Computed values

formula; system; method; remark; Gibbs energy barrier at 25 °C (largest rise from the reactants or any minimum reached first) [kJ/mol]; log10 of the Eyring rate per bond in s⁻¹ (25 °C, 1 mol/L of etchant)
aqueous cleavage of the Si-O bond of Si(OSiH3)2(SiH3)-OSiH3 (a cluster model of silicon's native oxide) by HF; associative attack at 1 molar etchant, with 3 more water molecules included explicitly; PBE0-D3(BJ)/SMD//B3LYP-D4; this method missed its lab check; 62.3; 1.9